First-principles data

r²SCAN on r²SCAN+rVV10 geometries gives a surface W atom (bonded to 10 W, and to O of the adsorbate; level with the adsorbate-free surface's top heavy atom; one of 4 alike) beside reacted O2 (split into 2 × O (on W)) on clean W(110) surface (coverage 0.88 per nm²) (remark: other products may be lower) a Bader charge of W (ground state) of 0.34 e, a Bader charge of W (with the core hole, counting its charge) of -0.20 e and a range of the initial-state W 4f7/2 shifts over the like atoms (highest less lowest) of 0.22 eV.